Calculated properties

MgRh2S4 (Fd-3m), temperature: 300, mass of: Rh, mass: 27.0 | Boltzmann equation in the hybrid HSE06, with Rh's mass set to 27 | proportion of lattice thermal conductivity due to interband phonon tunnelling at room temperature (Boltzmann transport, HSE06, modified mass for one element): 1.87 % | proportion of heat-carrying phonon scattering due to 4-phonon interactions at room temperature (Peierls-Boltzmann equation, HSE06 hybrid functional, one element assigned a different mass): 2.9 % | κ_L-weighted median phonon MFP at room temperature (HSE06 BTE, one element's atomic mass modified): 213.1 nm | κ_lat(300 K) along the a axis from the BTE with HSE06 force constants and mass substitution on one element: 30.22 W m⁻¹ K⁻¹ | κ_ph,b (300 K, HSE06 BTE, modified mass for one atomic species): 30.22 W m⁻¹ K⁻¹ | c-axis lattice thermal conductivity κ_l at room temperature from Boltzmann transport with the HSE06 hybrid functional and a modified mass for one element: 30.22 W m⁻¹ K⁻¹